{"compound": "initially bare Si(111), with adatoms and rest atoms (2×2), after adsorbing 10.4 I per nm²", "system": "reaction I(g) → I(surface), 1.53 nm² cell", "method": "rev-vdW-DF2//r2SCAN+rVV10", "remark": "r2SCAN+rVV10 missed its lab check on metals; a rebuilt layer, which a real surface needn't reach", "mean reaction energy between zero coverage and this coverage [eV]": -2.30}
{"compound": "rearranged, initially bare monoclinic ZrO2(001) surface in which 11.2 O atoms per nm² have each been replaced by 2 F", "system": "reaction O(surface) + 2 HF(g) → 2 F(surface) + H2O(g), 1.07 nm² cell", "method": "RPBE//r2SCAN+rVV10", "remark": "not checked against measurements; a rebuilt layer, which a real surface needn't reach", "mean reaction energy between zero coverage and this coverage [eV]": -1.29, "coverage-averaged reaction energy, 8.4 nm⁻² → this coverage [eV]": -0.78}
{"compound": "H-covered 4H-SiC(11-20) (bare starting surface, 1.9 H nm⁻²)", "system": "reaction H(g) → H(surface), 1.07 nm² cell", "method": "rev-vdW-DF2//r2SCAN+rVV10", "remark": "r2SCAN+rVV10 missed its lab check on metals", "mean reaction energy between zero coverage and this coverage [eV]": -3.63}
{"compound": "initially bare Ag(111), after adsorbing 10.4 O per nm²", "system": "reaction H2O(g) → O(surface) + H2(g), 0.86 nm² cell", "method": "RPBE//r2SCAN+rVV10", "remark": "r2SCAN+rVV10 missed its lab check; a rebuilt layer, which a real surface needn't reach", "mean reaction energy between zero coverage and this coverage [eV]": 2.32}